First-principles data

Within hybrid DFT (HSE06), F on O's site in a stack of amorphous HfO2 between TiN(111) electrodes with 5.2 more O per nm² (1.9 Å from the electrode's outer plane at interface 1, at a site bonded to 1 Hf + 3 Ti, 8.6×10¹³ per cm²) (remark: one site in one model; the defect moves or rebonds away from this site; includes a wider rearrangement of the stack; another form of the defect shifts it differently; run without spin; only its sign was checked against measurements) is found to have a shift of the electron barrier (positive if the effective work function rises) of 0.63 eV.

Within LAK, La on Hf's site in a stack of amorphous HfO2 between W(110) electrodes with 6.2 more O per nm² (2.7 Å from the electrode's outer plane at interface 1, at a site bonded to 7 O, 8.8×10¹³ per cm²) (remark: one site in one model; includes a wider rearrangement of the stack; another form of the defect shifts it differently; only its sign was checked against measurements) is found to have a shift of the electron barrier (positive if the effective work function rises) of 0.51 eV.

Within DFT (PBEsol), N on O's site in a stack of amorphous Al2O3 between TaN(001) electrodes with 4.8 more O per nm² (2.1 Å from the electrode's outer plane at interface 1, at a site bonded to 2 Al + 1 Ta, 8.0×10¹³ per cm²) (remark: one site in one model; only its sign was checked against measurements) is found to have a shift of the electron barrier (positive if the effective work function rises) of 0.03 eV.

Within LAK, H on O's site in a stack of monoclinic HfO2(010) between Mo(110) electrodes with 5.6 more O per nm² (1.8 Å from the electrode's outer plane at interface 1, at a site bonded to 2 Hf + 1 Mo, 9.4×10¹³ per cm²) (remark: one site in one model; only its sign was checked against measurements) is found to have a shift of the electron barrier (positive if the effective work function rises) of -0.09 eV.

Ti_Hf in the Ti3AlC(001)/m-HfO2(001)/Ti3AlC(001) stack (3.0 Å from the electrode's outer plane at interface 1, at a site bonded to 6 O, 7.5×10¹³ per cm²) was studied in DFT (r2SCAN) (remark: one site in one model; another form of the defect shifts it differently; only its sign was checked against measurements), where its shift of the electron barrier (positive if the effective work function rises) equals 0.18 eV.

interstitial F in a stack of amorphous SiO2 sandwiched between Ru(0001) electrodes, with an excess of 1.1 O per nm² (1.7 Å from the electrode's outer plane at interface 1, 10.5×10¹³ per cm²) was studied in DFT (r2SCAN) (remark: one site in one model; only its sign was checked against measurements), where its shift of the electron barrier (positive if the effective work function rises) equals 0.11 eV.

F on O's site in a stack of amorphous SiO2 between W(110) electrodes with 1.8 more O per nm² (3.0 Å from the electrode's outer plane at interface 1, at a site bonded to 1 Si + 2 W, 8.8×10¹³ per cm²) was studied in hybrid DFT (HSE06) (remark: one site in one model; the defect moves or rebonds away from this site; includes a wider rearrangement of the stack; only its sign was checked against measurements), where its shift of the electron barrier (positive if the effective work function rises) equals 0.19 eV.

Al substituting for W in an amorphous Al2O3 capacitor with W(110) electrodes and 6.2 additional O atoms per nm² (in the electrode's outer plane at interface 1, at a site bonded to 2 O + 6 W, 8.8×10¹³ per cm²) was studied in hybrid DFT (HSE06) (remark: one site in one model; includes a wider rearrangement of the stack; another form of the defect shifts it differently; only its sign was checked against measurements), where its shift of the electron barrier (positive if the effective work function rises) equals 0.68 eV.

Within LAK, interstitial F in a stack of amorphous SiO2 sandwiched between Mo(110) electrodes, with an excess of 1.8 O per nm² (1.7 Å from the electrode's outer plane at interface 1, 8.9×10¹³ per cm²) (remark: one site in one model; includes a wider rearrangement of the stack; only its sign was checked against measurements) is found to have a shift of the electron barrier (positive if the effective work function rises) of 0.03 eV.

N on O's site in a stack of amorphous Al2O3 between Ru(0001) electrodes (1.4 Å from the electrode's outer plane at interface 1, at a site bonded to 2 Al + 1 Ru, 10.5×10¹³ per cm²) was studied in DFT (PBEsol) (remark: one site in one model; the defect moves or rebonds away from this site; only its sign was checked against measurements), where its shift of the electron barrier (positive if the effective work function rises) equals -0.19 eV.

Within hybrid DFT (HSE06), substitutional C_O in the a-Al2O3-based stack between TiN(001) electrodes, O excess 5.2 nm⁻² (2.0 Å from the electrode's outer plane at interface 1, at a site bonded to 2 Al + 1 Ti, 8.6×10¹³ per cm²) (remark: one site in one model; another form of the defect shifts it differently; only its sign was checked against measurements) is found to have a shift of the electron barrier (positive if the effective work function rises) of -0.01 eV.

Within LAK, the O_N defect in a TiN(111)/orthorhombic Hf0.5Zr0.5O2/TiN(111) capacitor (1.2 Å inside the electrode from interface 1, at a site bonded to 6 Ti, 6.3×10¹³ per cm²) (remark: one site in one model; the oxide holds a little charge at the Fermi level; only its sign was checked against measurements) is found to have a shift of the electron barrier (positive if the effective work function rises) of 0.01 eV.